Formula & Space group & Method & Bulk modulus [GPa] & measured \\
\hline
Al2Te5 & No. 12 & r²SCAN+rVV10 & 20 & - \\
K2VO9S2 & No. 9 & r²SCAN+U+rVV10 & 40 & - \\
Cu8Ca3O11 & No. 59 & r²SCAN+U+rVV10 & 67 & - \\
Ni4CoZr & No. 186 & r2SCAN & 191 & - \\
BNO4 & No. 14 & r²SCAN+rVV10 & 16 & - \\
VFeRuSi & F-43m & r2SCAN & 226 & - \\
Mg2PbO4 & No. 227 & r2SCAN & 142 & - \\
Mn2MoF7 & C2221 & r²SCAN+U & 70 & - \\
NiCo3Fe4 & No. 229 & PBEsol & 216 & - \\
In2ScS4 & No. 74 & r2SCAN & 63 & - \\
RaRbAs & No. 194 & r2SCAN & 25 & - \\
Ti5ZnN6 & No. 12 & r2SCAN & 279 & - \\
copper iron selenide (CuFeSe2) & No. 1 & r²SCAN+rVV10 & 73 & - \\
FeCr2P3 & No. 62 & PBEsol & 213 & - \\
Ti3SiO8 & No. 34 & r²SCAN+U & 242 & - \\
Ca2SnS4 & C2/m & r²SCAN+rVV10 & 49 & - \\
FeSrC & No. 14 & r2SCAN & 64 & - \\
SnSc2 & No. 194 & r2SCAN & 75 & - \\
In3MoO6 & Ibca & r²SCAN+U & 172 & - \\
Mn3Bi2O9 & No. 197 & r²SCAN+U & 114 & - \\
NbAlMg2O6 & No. 146 & r2SCAN & 174 & - \\
Li3LaGa2 & C2/m & r2SCAN & 37 & - \\
Mn3Ni24Sn5 & Pm-3m & r2SCAN & 181 & - \\
HgLiNaO2 & No. 66 & r2SCAN & 43 & - \\
SrRuN & P42/mmc & PBEsol & 106 & - \\
CaCu2ZnO4 & P42/mmc & r2SCAN & 160 & - \\
tephroite (manganese(II) orthosilicate) & - & r2SCAN & 130 & bulk modulus = 128.9 GPa (300 K, adiabatic, isotropic average) \\
UInMn2O6 & No. 146 & r²SCAN+U & 155 & - \\
Ca2Bi2(PO4)3Cl & P1 & r²SCAN+rVV10 & 55 & - \\
CoCeB4 & No. 123 & r2SCAN & 200 & - \\
SrZn2O3 & Immm & r2SCAN & 134 & - \\
ScSrIO6 & No. 149 & r2SCAN & 92 & - \\